Simulation summary

| formula | symmetry | system | theory | density of states within about 0.2 eV of the Fermi level [states/eV per atom] | uniaxial stress, positive in tension [GPa] |
|---|---|---|---|---|---|
| Ga-II | I-43d, No. 220 | +1.5% uniaxial strain along [110] | DFT-PBE | 0.430 | 0.527 |